Calculated properties

Q: What does r²SCAN give for As at infinite dilution in Hf2AlSi2 (Immm) (remark: it replaces Si)?
A: The dissolution enthalpy under solute-saturated conditions is 1.78 eV and the relaxation volume ΔV_rel is 2.3 Å³ per solute atom.

Q: What does r²SCAN give for Ag at infinite dilution in L12 TiAl3 (remark: it replaces Al; with a chemical potential of -0.22 eV for the replaced atom)?
A: The enthalpy of solution from the pure element is -0.31 eV.